Simulation summary

Q: What does rev-vdW-DF2 give for trigonal NbWMo₂Se₈ (space group P3m1, no. 156)?
A: The electronic DOS in a window of about ±0.4 eV centered on the Fermi energy is 0.220 states/eV per atom.

Task: estimate the GGA-PBE result for orthorhombic ordered NbW₀.₅Mo₀.₅ (space group Pmm2, no. 25) ((001)-plane biaxial strain: -1%).
Answer: electronic DOS in a window of about ±0.2 eV centered on the Fermi energy 0.611 states/eV per atom, energy relative to the unstrained structure 3.513 meV/atom and mean in-plane stress (negative in compression) -3.287 GPa

Task: estimate the GGA-PBE result for PbFCl-type BaFCl (at 2 gigapascals).
Answer: average electron effective mass 0.55 m_0

Task: estimate the GW (G0W0 from PBE) result for tetragonal ordered Mg₀.₅Cd₀.₅Te (space group P4̄m2, no. 115).
Answer: computed band-gap energy 2.50 eV

Q: What does GGA-PBEsol give for monoclinic LuScSi₂O₇ (space group C2, no. 5) ((100)-plane biaxial strain: +2.4%)?
A: The computed band-gap energy is 4.54 eV.

Q: What does LDA give for a sheet of VS2?
A: The electronic DOS in a window of about ±0.2 eV centered on the Fermi energy is 0.768 states/eV per atom and the maximum atom-resolved spin moment is 0.000 μ_B.

Q: What does GGA-PBE give for rhombohedral BeZnSe₂ (space group R3m, no. 160)?
A: The formation enthalpy is -0.71 eV atom⁻¹.

Task: estimate the CHGNet 0.3.0 (machine-learned potential) result for tetragonal ordered Ge₀.₅Si₀.₅O₂ (space group I4₁md, no. 109) ((001)-plane biaxial strain: +1%).
Answer: volume per atom 9.0 Å3/atom